When UNiP$_{2}$ in P4/nmm is calculated with AM05 (remark: doubtful: it includes the strain energy of another functional's geometry), the ΔE$_{f}$ is -0.83 eV per atom.

We ran PET-OMat-S (machine-learned potential) on Ta$_{2}$Ru$_{5}$Co in P4/mmm and found that its ΔE$_{f}$ is -0.18 eV per atom.

When Sc$_{4}$TaP$_{5}$ in Immm is calculated with DFT-HSE06, the calculated band-gap energy is 0.00 eV.

When YIn2AlP4 in I4/mmm is calculated with DFT-r2SCAN, the atomic volume is 20.4 Å3/atom.

When Ru$_{2}$PdNiSiGe$_{3}$ in P1 (P1 chemical order, 50% hetero-pairs) is calculated with PET-OMat-S (machine-learned potential), the bulk modulus is 154 GPa.

We ran MACE-MPA-0 (machine-learned potential) on SrCaRuH$_{6}$ in F-43m and found that its ΔE$_{f}$ is -0.65 eV per atom.

We ran r2SCAN+D4 on carbon disulfide in P4$_{2}$/mnm (pressure: 1.5 GPa) (remark: doubtful: it includes the strain energy of another functional's geometry) and found that its H − H(Pnma) is 18.32 meV per atom.

We ran AM05 on Zr$_{4}$RuAu in P4/mmm and found that its calculated band-gap energy is 0.00 eV.